Calculated properties

MnCoZn₄ (space group No. 123), uniaxially strained by -3% along [100], zero transverse strain by PET-OMat-S (machine-learned potential) (remark: without LO-TO splitting) => highest optical phonon frequency at Γ 249 cm⁻¹
HfRuIrAl (space group No. 216), under uniaxial strain of +2% in the [111] direction by MACE-MPA-0 (machine-learned potential) (remark: without LO-TO splitting) => highest optical phonon frequency at Γ 290 cm⁻¹
In₂ZnGeN₄ (space group No. 82) by HSE06 (remark: without LO-TO splitting) => highest optical phonon frequency at Γ 713 cm⁻¹
Ba2SrZn (space group P4mm) by PBEsol (remark: without LO-TO splitting) => highest optical phonon frequency at Γ 108 cm⁻¹